monoclinic HfO2 (P2_1/c), Sr-Ta pair (SrHf–TaHf), charge 0, spin 1/2, about C1 symmetry, nucleus: Hf with 7 O at 2.03 to 2.27 Å, 3.89 Å from the atom with the most spin by r²SCAN on HSE06 geometries => ∫(ρ↑ − ρ↓) dV over the atom's Voronoi cell 0.006 electrons
Mn 3-atom cluster supported on TiN(111) with a complete O layer occupying the next layer of N sites, lowest flat-lying form by r²SCAN+rVV10 (remark: an idealized termination) => minimum Mn–Mn distance within the cluster 2.90 Å, min. distance to a surface oxygen atom 2.08 Å, Q_Bader of the cluster 2.92 e, μ_spin(cluster), Hirshfeld 4.7 Bohr magnetons, cluster–substrate binding energy excluding the relaxation of the detached cluster (positive = bound) 6.26 eV
InGaZnO4 (P2/m), F-W pair (FO–WIn), with its cations ordered, on the In site with 6 O neighbours at a mean 2.19 Å and the O site with 1 Ga + 3 In neighbours at a mean 2.15 Å, net spin 1 μB at charge +3 and 2 μB at charge +2 by HSE06 (remark: the pair isn't bound at some charges; such energies were too low in their lab check) => vertical optical ionization energy, electron to the conduction band, initial charge state +2 1.63 eV, vertical emission energy for radiative capture of a hole by the defect in charge state +2 1.39 eV
a-LaAlO3, reaction La-O + CH3OH → La-OCH3 + H-O of one molecule with one La-O bond, mean over 3 typical bonds by r²SCAN on r²SCAN+rVV10 geometries (remark: barely checked against measurements; a learned potential made the glass; probably about 0.2 eV too low, to judge by coupled cluster on molecules; the search is unsure in glasses with a metal; many such bonds gave no path; at some sites the attacked bond doesn't fully break; a higher saddle may lie on the way; at some sites it includes a lasting rearrangement of the glass) => ΔE‡ (relative to the separated gas molecule and glass) 2.73 eV
amorphous In-Ga-Zn-O (In:Ga:Zn = 3:2:1), O atom (bonded to 2 In and 2 Ga; to 2 In and 1 Ga without the defect; 3.28 Å from the defect) at an O vacancy holding two H (charge 0; as two H on metals; the missing O was bonded to 2 In, 1 Ga and 1 Zn; nearest metals Zn at 1.7 Å, Ga at 2.0 Å, In at 2.8 Å, In at 2.8 Å and In at 3.2 Å) by r2SCAN (remark: such values missed their lab check; a learned potential made the glass; includes a lasting rearrangement of the glass) => NQCC C_Q for ¹⁷O -1.79 MHz, electric field gradient asymmetry parameter 0.66
ion-pair production in the gas phase (e + Sb(NCO)3 → Sb(NCO)2⁺ + NCO⁻ + e) by r²SCAN-D4//ωB97X-D3(BJ) (remark: not checked against measurements) => minimum energy thermochemically required for the reaction at 0 K 7.90 eV
B_Ta substitutional defect in amorphous Cu50Ta50, mean over sites by RPBE on r²SCAN geometries (remark: the same calculation in r2SCAN missed its lab check; a learned potential made the glass; other atoms move most in some hops; some hops don't start from their lowest state; some hops differ from the host atom's; only 1 site gave a value; sites were chosen for an easy hop of the host's atom) => relative activation energy for vacancy hopping vs Ta (barrier difference less binding) 0.40 eV
hydroxylated β-Ga2O3(010), with 5.8 terminal OH and 5.8 bridging OH per nm², etch step *Ga + *OH + HF(g) + H2O(g) → *Ga-F + H2O(g) + H2O(g) (HF turning OH into H2O, with H2O as the proton's relay), 1.37 nm² cell by r²SCAN+rVV10 (remark: the saddle covers only a later part of the step) => out-of-plane dipole change per cell at the transition state (relative to the surface before reaction, positive outwards) -0.11 e Å
AlN(0001) with 3/4 ML of F (1 ML = one per top-layer Al atom), Cl atom (bonded to Ti; one of 2 alike) of intact adsorbed TiCl4, coverage 1.00 per nm² by r²SCAN+rVV10 (remark: the slab has an unscreened polarization field; a bond of the surface opens) => Cl–Ti bond length 2.16 Å, height along the surface normal, measured from the adsorbate-free slab's topmost heavy atom 2.6 Å
Ta (Im-3m), randomly distributed Sn_Ta substitutional defects, 6.0 per 100 lattice sites by PBEsol => calculated density 16.6 g/cm³, relative volume difference from the pristine crystal with the same number of sites (uncertain by 0.5 percentage points or more) 1.1 %
a single Nb adatom at an A step (with a square microfacet) of Os(0001) by RPBE => energy change for attachment to the step from the lower terrace, relative to the terrace site -1.295 eV
calcium-doped Hf0.5Zr0.5O2 in the polar Pca2_1 phase, Ca on 6.25% of cation sites with compensating V_O on 3.12% of O sites, clamped to the polar phase's (111) plane at 0% biaxial strain, in its own lowest orientation, one quasi-random Hf15Zr15Ca2O62 cell by HSE06 on r²SCAN+rVV10 geometries (remark: not checked against measurements) => highest occupied level relative to that of the polar Pca2_1 film, aligned at the anions 0.00 eV, conduction band minimum relative to that of the polar Pca21 film (aligned at the anions) 0.00 eV
amorphous indium zinc oxide with an atomic In:Zn ratio of 1:1, O atom (bonded to 2 In and 2 Zn at 1.93 to 2.20 Å) (the lower in coupling of 2 such), defect-free, quenched sample 7 by HSE06 on r²SCAN geometries (remark: such values missed their lab check; a learned potential made the glass) => NQCC C_Q for ¹⁷O 1.03 MHz
bond-breaking attack by aqueous HF, with H3O⁺ present, on the Zr–O bond of the Zr-silicate model cluster ZrF3–OSi(OH)3, 3 further explicit waters, etchant at 1 mol/L, its parts already together, a path on which the metal first binds the new group by PBE0-D3(BJ)/SMD//B3LYP-D4 (remark: this method missed its lab check; the metal has fewer neighbors than in many solids, so may react far more easily than its film; the metal may hold too few waters; ωB97M-V's barriers on metals are below measured ones; forms with a further bridge, which can be much lower, were left out) => overall free-energy barrier ΔG‡ (25 °C, largest climb from the reactants or any earlier minimum) 37.4 kJ/mol, log10 of the per-bond transition state theory rate in s⁻¹ at 25 °C with 1 M preformed etchant complex 6.2
theta-Al2O3 (010) slab model (space group C2/m, 10 cation layers, no substrate), indexed on a 11.8 × 2.9 × 5.6 Å cell, bare by one-shot HSE06 on r²SCAN+rVV10 orbitals and geometries (remark: not checked against measurements; the k-mesh can miss a band edge) => electron affinity E_vac − EC (avg. of both sides) 3.38 eV
amorphous In-Ga oxide (In:Ga = 1:2), O atom (bonded to 1 In and 3 Ga; to 3 Ga without the defect; 3.50 Å from the defect) at an O vacancy (charge 0; the missing O was bonded to 2 In and 1 Ga; nearest metals Ga at 1.6 Å, In at 1.7 Å, In at 2.7 Å, In at 2.9 Å and Ga at 3.4 Å) by LAK on r²SCAN geometries (remark: such values missed their lab check; a learned potential made the glass) => NQCC C_Q for ¹⁷O 2.98 MHz
cubic diamond (C), Mg-vacancy pair (MgC–VC), charge -2, spin 1, about D3d symmetry by HSE06 (remark: such values missed their lab check; not corrected for spin contamination) => ZFS parameter D (spin-spin only) 970 MHz, magnitude of the spin-spin contribution to the fine-structure parameter E 0.00 MHz
W (Im-3m), ordered alloy with Y substituting for 1 of 16 W atoms, neutral W15Y cell of symmetry Pm-3m, in tension along [100], other stresses relaxed by r2SCAN => lateral strain in the [010] direction at 1% elongation -0.3 %, lateral strain in the [010] direction at 2.5% elongation -0.7 %, lateral strain in the [010] direction at 5% elongation -1.3 %, lateral strain in the [010] direction at 7.5% elongation -2.0 %, lateral strain in the [010] direction at 10% elongation -2.7 %, lateral strain in the [010] direction at 12.5% elongation -3.5 %
MoO(PhEt) adsorbed on Mo(321) precovered with 13.2 O per nm², 1.67 nm² cell, PhEt: ethylbenzene by r²SCAN+rVV10//rev-vdW-DF2 (remark: the same calculation in rev-vdW-DF2 missed its lab check on clean surfaces; the layer has a lower arrangement that the search missed) => formation energy relative to Mo(s), CH4(g), H2O(g) and H2(g) 5.09 eV
2H-MoS2, N-Ta pair (NS–TaMo), 2H polytype, at the measured lattice, charge -1, Cs symmetry, local vibrational mode: the highest of 3, mainly a stretch of Ta-N by r2SCAN => harmonic frequency ω 606 cm-1, harmonic vibrational frequency with the defect's ¹⁴N replaced by ¹⁵N 588 cm-1
reactant-complex minimum on the gas-phase potential energy surface for WCl5 + Si(OSiH3)3 → WCl4 + SiCl(OSiH3)3, triplet; second reactant: a molecular model of an E′ centre, which is a threefold Si with an unpaired electron; surface modeled: silica by ωB97M-V//ωB97X-D3(BJ) (remark: not checked against measurements; strong spin-orbit coupling is left out) => H_rel (298 K, separated reactants as zero) -56.8 kJ/mol
the reaction Al(CH3)F* → Al(CH3)* + F* on Al/Rh-terminated RhAl(110) precovered with 6.9 Al(CH3) per nm², 1.01 nm² cell by r²SCAN+rVV10//rev-vdW-DF2 (remark: the same calculation in rev-vdW-DF2 missed its lab check on clean surfaces' barriers; the saddle has no imaginary mode on a rigid slab; the surface itself rearranges; the layer rearranges into a higher form than its reference, and a lower one may exist) => change in transition-state energy from the clean surface, with both energies relative to the gas 2.36 eV
t-HfO2 (P42/nmc) with 1.56% C on the anion sites and 1.56% compensating O vacancies (per O site), stress-free, Hf32CO62 cell by r²SCAN+rVV10 (remark: the tetragonal cell is distorted, and is tetragonal only on average; the cell is held, and may deform if free; the atoms moved further after the cell was relaxed, which leaves some stress) => effective infrared-active mode frequency 220 cm-1
vacuum-separated ZrO2 (001) slab containing 6 cation layers and constructed from the monoclinic structure (space group P21/c), 2×1 cell, bare, doped with 2 Gd for Zr and 1 O vacancy per 54 Å² cell, dopants in the outermost cation layer by PBEsol on r²SCAN+rVV10 geometries (remark: the same calculation in r2SCAN+rVV10 missed its lab check; includes the doped film's leaving its phase with the dopants in the middle) => ΔE_seg with respect to the film centre (negative favours segregation) -0.222 eV per Gd